Computed values

- Cu single adatom on one-layer WSe2, 1.5% biaxial stretch: HSE06//r²SCAN+rVV10 (remark: the same calculation in r2SCAN+rVV10 missed its lab check on barriers) hopping diffusion barrier in the easiest direction 0.119 eV
- a single Si adatom on Al(110): r²SCAN+rVV10 in VASP (remark: this method missed its lab check on barriers) hopping diffusion barrier in the easiest direction 0.810 eV
- a single Mo adatom on one layer of pseudomorphic Ru on Pt(111): r²SCAN+rVV10 (remark: not checked against measurements; the program warned about an electronic state; the slab's magnetism may be an artefact; the added element's arrangement is assumed) hopping diffusion barrier in the easiest direction 0.394 eV, barrier for exchange with a surface atom 0.745 eV
- adsorbed Co monomer on Au(111) stretched biaxially by 3%: r²SCAN+rVV10 (remark: not checked against measurements) hopping diffusion barrier in the easiest direction 0.109 eV, barrier for exchange with a surface atom 0.434 eV
- a single In adatom on W(100): r²SCAN+rVV10 (remark: this method missed its lab check on barriers; the program warned about an electronic state; the slab's magnetism may be an artefact) hopping diffusion barrier in the easiest direction 0.835 eV
- a single S adatom on Pd(100): r²SCAN+rVV10 (remark: this method missed its lab check on barriers; the slab's magnetism may be an artefact) hopping diffusion barrier in the easiest direction 1.267 eV
- one nickel atom adsorbed on a 1T-phase PtS2 monolayer: HSE06//r²SCAN+rVV10 (remark: the same calculation in r2SCAN+rVV10 missed its lab check on barriers) hopping diffusion barrier in the easiest direction 0.182 eV
- Au/GaAs(110) (single adatom, bare surface): rev-vdW-DF2 (remark: the same calculation in r2SCAN+rVV10 missed its lab check on barriers) hopping diffusion barrier in the easiest direction 0.076 eV, hopping diffusion barrier in the second easiest direction 0.924 eV